Calculated properties

[r²SCAN] amorphous 4:2:3 indium-gallium-zinc oxide, Zn atom (bonded to 4 O; 3.60 Å from the defect) at interstitial H (charge -1; as a hydroxyl; nearest metals Ga at 2.4 Å, Zn at 2.5 Å, Ga at 2.8 Å, Ga at 2.9 Å and In at 3.0 Å) (remark: such values missed their lab check; a learned potential made the glass; it may ionize in a larger cell; metals trap two of the electrons, and in HSE06 such forms are almost never as stable as charge +1; includes a lasting rearrangement of the glass): ⁶⁷Zn quadrupole coupling C_Q (eQV_zz/h) = -13.5 MHz, EFG asymmetry parameter η = 0.61
[LAK on r2SCAN geometries] low-density a-InGaZnO4 model with ρ = 5.53 g·cm⁻³, Zn atom (bonded to 4 O; 3.52 Å from the defect) at interstitial H (charge +1; as a hydroxyl; nearest metals In at 2.6 Å, Ga at 2.6 Å, In at 3.0 Å, Ga at 3.0 Å and Zn at 3.5 Å) (remark: such values missed their lab check; a learned potential made the glass; includes a lasting rearrangement of the glass): ⁶⁷Zn quadrupole coupling C_Q (eQV_zz/h) = -21.1 MHz
[r²SCAN] amorphous In-Zn-O with In:Zn = 1:2, Zn atom (bonded to 4 O; 2.54 Å from the defect) at an O vacancy (charge 0; the missing O was bonded to 1 In and 3 Zn; nearest metals In at 1.9 Å, Zn at 2.0 Å, Zn at 2.5 Å, Zn at 2.6 Å and Zn at 3.3 Å) (remark: such values missed their lab check; a learned potential made the glass; the structure isn't a minimum in HSE06; includes a lasting rearrangement of the glass): ⁶⁷Zn quadrupole coupling C_Q (eQV_zz/h) = 34.6 MHz, EFG asymmetry parameter η = 0.34
[r²SCAN] amorphous In-Ga-Zn oxide (In:Ga:Zn = 2:1:2), Zn atom (bonded to 4 O at 1.93 to 1.97 Å), defect-free, quenched sample 3 (remark: such values missed their lab check; a learned potential made the glass): ⁶⁷Zn quadrupole coupling C_Q (eQV_zz/h) = 16.6 MHz, EFG asymmetry parameter η = 0.73